DFT results

| formula | system | theory | remark | result |
|---|---|---|---|---|
| a free-standing (110) film of 8 cation layers cut from monoclinic (P21/c) ZrO2 | at +3% biaxial strain, bare | HSE06 on r²SCAN+rVV10 geometries | not checked against measurements | surface energy γ (mean of both faces, relative to the equally strained crystal) 1.29 J/m2; total energy referenced to the zero-strain bulk monoclinic phase (space group P21/c) 472.9 meV per cation; ΔE_bulk of the parent crystal at the same strain vs. the strain-free m-phase (P21/c) 60.8 meV per cation; absolute value of the vacuum-level discontinuity across the film 0.00 eV |
| gaseous SnMeF2 | name: difluoro(methyl)tin | ωB97X-D3(BJ) | - | ZPVE 1.070 eV; minimum harmonic frequency ω_min 68 cm-1; highest harmonic frequency ω_max 3211 cm-1 |